Simulation summary

According to PBE0-D3(BJ), the gas-phase reaction Zn(hfac)2 → Zn(hfac) + hfac (hfac: hexafluoroacetylacetonato) (remark: not checked against measurements) has a bond dissociation enthalpy at 298 K of 426.9 kJ/mol and a reaction entropy at 298 K and 1 bar of 229 J/(mol K).

According to CCSD(T)//PBE0-D3(BJ), the gas-phase reaction Sr(dmap)2 → Sr(dmap) + dmap (dmap: 1-dimethylamino-2-propoxo) (remark: not checked against measurements) has a bond dissociation enthalpy at 298 K of 452.9 kJ/mol.

According to r2SCAN-D4//PBE0-D3(BJ), the gas-phase reaction SiH3Me → SiH3 + Me has a bond dissociation enthalpy at 298 K of 341.8 kJ/mol.

According to ωB97M-V//PBE0-D3(BJ), the gas-phase reaction Ti(NMe2)3(NiPr2) → Ti(NMe2)3 + NiPr2 (remark: not checked against measurements) has a bond dissociation enthalpy at 298 K of 316.0 kJ/mol, a Gibbs energy of reaction at 298 K and 1 bar of 253 kJ/mol, a Gibbs energy of reaction at 500 K and 1 bar of 209 kJ/mol and a Gibbs energy of reaction at 700 K and 1 bar of 167 kJ/mol.